Compound & Case & Functional & Remark & Result \\
\hline
amorphous Si$_{3}$N$_{4}$ film surface with NH$_{2}$ and NH site densities of 4.3 and 4.3 nm⁻², respectively & reaction [C2H3O2]* + HfCp2Cl2 → Cl* + [C2H3O2]Hf(C5H5)2Cl (HfCp2Cl2 = dichlorobis(cyclopentadienyl)hafnium) at a full inhibitor layer of acetic acid (bound by AcOH + NH2* → C2H3O2* + NH3; 4.3 per nm²), 1.16 nm² cell & rev-vdW-DF2//r2SCAN+rVV10 & not checked against measurements; from a constrained structure, not a true saddle; its edge-sharing tetrahedra may be unusually reactive; one patch of a glass that a learned potential made; the slab has a lower form & E$_{TS}$ relative to the separated reactants 1.65 eV; activation energy from the adsorbed state 2.43 eV \\
initially clean W(110) after adsorption of 14.2 O atoms per nm² & removal of one surface atom as W(g), 0.85 nm² cell & rev-vdW-DF2//r2SCAN+rVV10 & not checked against measurements; an upper bound & E$_{rem}$, lowest value among the sites found, any ligands sourced from the surface 11.33 eV \\
clean Ru(0001) surface & pentakis(dimethylamido)tantalum adsorbed on a full inhibitor layer of acetylacetone (enol) (bound by Hacac → C5H7O2* + ½ H2; 2.5 per nm²), less one molecule per cell,, 1.57 nm² cell & r2SCAN+rVV10 & - & shortest distance from the molecule's H to the surface's Ru 2.90 Å; Ta height of the precursor above the pristine layer's top heavy atom 3.0 Å; sum of the Bader net atomic charges over the adsorbed molecule 0.01 e \\
amorphous In-Ga-Zn-O (In:Ga:Zn = 1:1:4) & Zn atom (bonded to 4 O at 1.94 to 2.09 Å) (the higher in coupling of 2 such), defect-free, quenched sample 3 & HSE06 on r2SCAN geometries & such values missed their lab check; a learned potential made the glass & QCC C_Q for Zn-67 21.8 MHz \\